DFT results

r²SCAN+rVV10 gives SiHCl3 adsorbed on bare GaN(10-10) (coverage 1.01 per nm², intact) (remark: at best metastable, as a reacted form is lower in r2SCAN+rVV10) a closest bonding distance of adsorbate Cl to surface Ga of 2.77 Å, a largest-magnitude change in Si-Cl bond length on adsorption (signed) of 0.031 Å and a largest-magnitude change in Si-H bond length on adsorption (signed) of -0.008 Å.